DFT results

formula, symmetry, system, method, (0/-2) defect level above the top of the valence band [eV], (0/-2) defect level below the bottom of the conduction band [eV]
monoclinic BaO9Te4, No. 15, barium vacancy (V_{Ba}), HSE06, 1.13, 3.17